Simulation summary

At the r²SCAN level, Sn₄Ga₃PdBa₂ (P4̄m2) shows a plasma frequency of 3.81 eV, a rms Fermi velocity of 5.87 ×10⁵ m/s, a resistivity times mean free path of 24.8 ×10⁻¹⁶ Ω m², a lowest plasma frequency of 1.43 eV, a highest plasma frequency of 4.55 eV and a resistivity times mean free path along best axis of 18.1 ×10⁻¹⁶ Ω m².
At the r²SCAN level, L12 PbPd₃ shows a plasma frequency of 1.82 eV, a rms Fermi velocity of 3.50 ×10⁵ m/s and a resistivity times mean free path of 61.5 ×10⁻¹⁶ Ω m².
According to r²SCAN, Cu₂PtPd (P4/mmm) has a plasma frequency of 6.58 eV, a rms Fermi velocity of 5.78 ×10⁵ m/s, a resistivity times mean free path of 7.88 ×10⁻¹⁶ Ω m², a lowest plasma frequency of 6.55 eV, a highest plasma frequency of 6.59 eV and a resistivity times mean free path along best axis of 7.51 ×10⁻¹⁶ Ω m².
According to r²SCAN, GaAu₄Y₅ (P4/mmm) has a plasma frequency of 4.32 eV, a rms Fermi velocity of 5.55 ×10⁵ m/s, a resistivity times mean free path of 15.6 ×10⁻¹⁶ Ω m², a lowest plasma frequency of 3.49 eV, a highest plasma frequency of 4.68 eV and a resistivity times mean free path along best axis of 13.4 ×10⁻¹⁶ Ω m².
According to r²SCAN, SnInIrCa (Cmc2₁) has a plasma frequency of 4.46 eV, a rms Fermi velocity of 6.53 ×10⁵ m/s, a resistivity times mean free path of 16.6 ×10⁻¹⁶ Ω m², a lowest plasma frequency of 3.27 eV, a highest plasma frequency of 5.04 eV and a resistivity times mean free path along best axis of 13.2 ×10⁻¹⁶ Ω m².
According to r²SCAN, YFe2GaC (Cmcm) has a plasma frequency of 2.56 eV, a rms Fermi velocity of 2.95 ×10⁵ m/s, a resistivity times mean free path of 24.8 ×10⁻¹⁶ Ω m², a lowest plasma frequency of 1.51 eV, a highest plasma frequency of 3.17 eV and a resistivity times mean free path along best axis of 17.6 ×10⁻¹⁶ Ω m².
At the r²SCAN level, ZnCoFeGe (I4̄m2) shows a plasma frequency of 2.72 eV, a rms Fermi velocity of 3.00 ×10⁵ m/s, a resistivity times mean free path of 22.7 ×10⁻¹⁶ Ω m², a lowest plasma frequency of 2.70 eV, a highest plasma frequency of 2.73 eV and a resistivity times mean free path along best axis of 20.7 ×10⁻¹⁶ Ω m².
At the r²SCAN level, Pt₅Ba₇ (C2/m) shows a plasma frequency of 2.37 eV, a rms Fermi velocity of 4.00 ×10⁵ m/s, a resistivity times mean free path of 36.6 ×10⁻¹⁶ Ω m², a lowest plasma frequency of 2.01 eV, a highest plasma frequency of 2.67 eV and a resistivity times mean free path along best axis of 30.9 ×10⁻¹⁶ Ω m².
At the r²SCAN level, MgScY₂ (Imm2) shows a plasma frequency of 2.40 eV, a rms Fermi velocity of 2.46 ×10⁵ m/s, a resistivity times mean free path of 22.0 ×10⁻¹⁶ Ω m², a lowest plasma frequency of 2.26 eV, a highest plasma frequency of 2.57 eV and a resistivity times mean free path along best axis of 20.2 ×10⁻¹⁶ Ω m².
At the r²SCAN level, GaCo₂Ti₃ (P4/mmm) shows a plasma frequency of 2.66 eV, a rms Fermi velocity of 2.57 ×10⁵ m/s, a resistivity times mean free path of 19.3 ×10⁻¹⁶ Ω m², a lowest plasma frequency of 2.53 eV, a highest plasma frequency of 2.73 eV and a resistivity times mean free path along best axis of 19.1 ×10⁻¹⁶ Ω m².
According to r²SCAN, Pt₃Sr (R3̄m) has a plasma frequency of 3.25 eV, a rms Fermi velocity of 3.88 ×10⁵ m/s, a resistivity times mean free path of 20.2 ×10⁻¹⁶ Ω m², a lowest plasma frequency of 2.22 eV, a highest plasma frequency of 3.66 eV and a resistivity times mean free path along best axis of 16.5 ×10⁻¹⁶ Ω m².
At the r²SCAN level, AgCuScY (P4mm) shows a plasma frequency of 4.21 eV, a rms Fermi velocity of 4.76 ×10⁵ m/s, a resistivity times mean free path of 13.7 ×10⁻¹⁶ Ω m², a lowest plasma frequency of 3.26 eV, a highest plasma frequency of 4.61 eV and a resistivity times mean free path along best axis of 11.7 ×10⁻¹⁶ Ω m².
At the r²SCAN level, ZnAgLa₂ (Fm3̄m) shows a plasma frequency of 4.22 eV, a rms Fermi velocity of 4.03 ×10⁵ m/s and a resistivity times mean free path of 13.4 ×10⁻¹⁶ Ω m².
At the r²SCAN level, NbPdAl (I4mm) shows a plasma frequency of 4.25 eV, a rms Fermi velocity of 5.73 ×10⁵ m/s, a resistivity times mean free path of 16.7 ×10⁻¹⁶ Ω m², a lowest plasma frequency of 3.68 eV, a highest plasma frequency of 4.50 eV and a resistivity times mean free path along best axis of 13.9 ×10⁻¹⁶ Ω m².
According to r²SCAN, PtRuNi₂ (P4/mmm) has a plasma frequency of 5.72 eV, a rms Fermi velocity of 4.59 ×10⁵ m/s, a resistivity times mean free path of 7.47 ×10⁻¹⁶ Ω m², a lowest plasma frequency of 4.70 eV, a highest plasma frequency of 6.17 eV and a resistivity times mean free path along best axis of 6.32 ×10⁻¹⁶ Ω m².
At the r²SCAN+rVV10 level, Bi₅Rh₃La₂ (Cmc2₁) shows a plasma frequency of 1.35 eV, a rms Fermi velocity of 2.01 ×10⁵ m/s, a resistivity times mean free path of 61.9 ×10⁻¹⁶ Ω m², a lowest plasma frequency of 1.06 eV, a highest plasma frequency of 1.49 eV and a resistivity times mean free path along best axis of 52.6 ×10⁻¹⁶ Ω m².